Nb2Se3Te (P-3m1, #164), P-3m1 ordered phase, 5% dissimilar pairs by DFT-PBE (remark: doubtful: it includes the strain energy of another functional's geometry) => E_form -0.70 eV atom⁻¹
Ti2NbAl5 intermetallic (Pmm2, #25), under biaxial strain of -3% in the (100) plane by PET-OMat-S (machine-learned potential) => cell volume per atom 15.7 Å³ per atom
WCrGe2Si2 (Amm2, #38), under biaxial strain of +3% in the (001) plane, other dimensions fixed by SevenNet-0 (machine-learned potential) => strain-induced change in total energy 23.71 meV per atom, average in-plane stress (tensile positive) 8.493 GPa
indium beryllium nitride InBeN (P2_1/c, #14) by PET-MAD-S 1.6 (machine-learned potential) => wavenumber of the lowest-lying optical phonon at the Brillouin zone centre (negative if imaginary) 43.66 cm⁻¹
hafnium(IV) selenide (HfSe2), freestanding sheet, both in-plane lattice constants changed by +1.6% by DFT (LDA) => E_vac − E_VBM 5.74 eV
In3GaSe3S (P3m1, #156) by PBE+D3(BJ) (remark: without LO-TO splitting) => highest optical phonon frequency at Γ 272 cm⁻¹
silver gold nitride AgAu2N (P4/mmm, #123), under biaxial strain of -0.5% in the (001) plane by DFT-PBE => wavenumber of the lowest-lying optical phonon at the Brillouin zone centre (negative if imaginary) -37.04 cm⁻¹
ruthenium nickel silicide RuNi2Si6 (P-3m1, #164) by SevenNet-0 (machine-learned potential) => E_form -0.40 eV atom⁻¹
LaFe5 (P6/mmm) by PET-OMat-S (machine-learned potential) (remark: without LO-TO splitting) => highest optical phonon frequency at Γ 266 cm⁻¹
Ga4TeSeS2 (Pm, #6) by GW (G₀W₀@PBE) => calculated lowest direct bandgap 2.321 eV
AlB3N4 (P-6m2, #187), at p = 1.5 GPa by PBE+D3(BJ) (remark: doubtful) => c 12.85 Å, ΔV/V -4.478 %
Co7FeNi8 intermetallic (Fmmm, #69) by DFT-PBE => density of states N(E) averaged over approximately E_F ± 0.4 eV 1.114 states/eV per atom, spin polarisation near the Fermi level -67.77 %, maximum spin magnetic moment on a single atom 2.756 Bohr magnetons